First-principles data

r2SCAN+rVV10 on rescaled rev-vdW-DF2 geometries run on Br in place of one Ti atom in the top plane of the Si/Ti-terminated C54-TiSi2(131) surface, axes a < b < c, Br relaxes off the site (remark: the same calculation in rev-vdW-DF2 missed its lab check on pure metals; metastable, as the impurity lies lower away from the site; reference state: a host atom moved far off its site; reference state: metastable, as a structure with a displaced host atom lies lower) finished: E_seg (vs. equivalent site 4.6 Å deep, negative when this site is preferred) = -5.35 eV
PBEsol with a finer k-mesh on r2SCAN+rVV10 geometries run on Ru/o-ZrO2/Ru stack in short circuit ((111)-oriented Pca2_1 film, (0001)-oriented metal), 6 cation planes thick, hcp Ru strained to fit the film, abrupt single-domain model, polarization counted from cubic fluorite, with 1/2 O removed and 1/2 N added for each outermost cation at its top interface, polarized toward the top interface (remark: not checked against measurements; includes any change in the interface's reconstruction) finished: energy change from the stoichiometric interface (relative to O2 and N2 at 0 K, uncorrected) = 1.69 eV per O replaced
HSE06 on r2SCAN geometries run on amorphous indium gallium oxide with an atomic In:Ga ratio of 2:1, O atom (bonded to 2 In and 1 Ga; 3.25 Å from the defect) at an O vacancy holding two H (charge +2; as one H on metal and a hydroxyl; the missing O was bonded to 1 In and 2 Ga; nearest metals Ga at 1.8 Å, Ga at 2.0 Å, In at 2.6 Å, In at 3.3 Å and In at 3.3 Å) (remark: such values missed their lab check; a learned potential made the glass; includes a lasting rearrangement of the glass) finished: C_Q (e²qQ/h) of ¹⁷O = 5.42 MHz
r2SCAN+rVV10 run on antipolar orthorhombic Pbca ZrO2 with a lanthanum cation fraction of 12.5% and a compensating oxygen-vacancy concentration of 3.12% of O sites, clamped to the polar phase's (001) plane at 0% biaxial strain, in its own lowest orientation, one quasi-random Zr28La4O62 cell (remark: not checked against measurements) finished: short lattice constant of the pseudocubic cell = 5.140 Å, intermediate pseudocubic lattice parameter = 5.183 Å, longest pseudocubic lattice parameter = 5.275 Å
binary-encounter-Bethe (BEB) theory on G0W0 levels//ωB97X-D3(BJ) run on gaseous BH(NH3), name: amminehydridoboron (remark: not checked against measurements; a ground state's spin is unsure) finished: total ionisation cross section σ_ion for 8 eV electrons = 0.666 Å², total ionisation cross section σ_ion for 10 eV electrons = 1.52 Å², total ionisation cross section σ_ion for 12 eV electrons = 2.20 Å², total ionisation cross section σ_ion for 15 eV electrons = 3.10 Å², total ionisation cross section σ_ion for 20 eV electrons = 4.28 Å², total ionisation cross section σ_ion for 30 eV electrons = 5.97 Å²
PBEsol at r2SCAN's lattice run on β-Ga2O3 (C2/m), defect pair of O-site C and O-site N, charge +1, at a 3-fold site of O, C1 symmetry finished: bond length r(C–N) in the defect centre = 1.302 Å
transition-state theory on r2SCAN+rVV10 run on bare Rh(111), reaction WCl4* → WCl3* + Cl* (further dissociation; following WCl5 → WCl4* + Cl*; the grafted W is bonded to four Rh of the surface), 0.99 nm² cell (remark: not checked against measurements; r2SCAN+rVV10's magnetism here may be an artefact) finished: log10(k/s⁻¹) at 100 °C = 10.2, log10(k/s⁻¹) at 200 °C = 10.7, log10(k/s⁻¹) at 300 °C = 11.1, log10(k/s⁻¹) at 400 °C = 11.3
r²SCAN run on amorphous In-Ga oxide (In:Ga = 3:1), O atom (bonded to 4 In; 3.07 Å from the defect) at an O vacancy holding one H (charge +1; as H on metal; the missing O was bonded to 3 In and 1 Ga; nearest metals Ga at 1.8 Å, In at 2.2 Å, In at 2.3 Å, In at 2.8 Å and Ga at 3.4 Å) (remark: such values missed their lab check; a learned potential made the glass) finished: C_Q (e²qQ/h) of ¹⁷O = -2.41 MHz, EFG tensor asymmetry = 0.85
r2SCAN+rVV10 run on (Mg, Ti)-codoped w-AlN with Mg on 8.33% and Ti on 8.33% of cation sites, (0001) film at +3% biaxial strain, one quasi-random Al40Mg4Ti4N48 cell, uniform polarization reversal through the layered hexagonal structure finished: mean anion travel with respect to the cation sublattice = 1.004 Å, effective charge per anion over the polarization reversal path = -3.09 e
ωB97M-V//ωB97X-D3(BJ) run on gas-phase dissociative ionization e⁻ + CoCp(thf) → Co(thf)⁺ + Cp + 2 e⁻, thf: tetrahydrofuran (remark: not checked against measurements) finished: thermochemical reaction threshold ΔE(0 K) = 9.04 eV
optB88-vdW//rev-vdW-DF2 run on SiCl4 adsorbed on Si-terminated NbSi2(10-12) precovered with 6.5 CH3 per nm², 1.53 nm² cell (remark: the same calculation in rev-vdW-DF2 missed its lab check on clean surfaces; the surface itself rearranges; may include a further rebuilding of the surface) finished: adsorption energy (negative values indicate binding) = -0.51 eV, change in adsorbate binding energy from the clean surface (positive = weakened, negative = strengthened) = 0.01 eV
r2SCAN molecular dynamics run on bare bixbyite In2O3(111), recoil ejection of In from the surface, kick 25° from the outward normal at a random open azimuth to the In atom, which has 5 In-O bonds to the surface and lies 0.87 Å below the highest atom, 1.78 nm² cell at 0 K, one trajectory after a recoil of 17.47 eV finished: ΔE_pot at 11.42 fs = 1.45 eV, ΔE_pot at 22.16 fs = 3.28 eV, ΔE_pot at 33.76 fs = 4.79 eV, ΔE_pot at 46.1 fs = 5.76 eV, ΔE_pot at 59.28 fs = 7.47 eV, ΔE_pot at 73.63 fs = 8.71 eV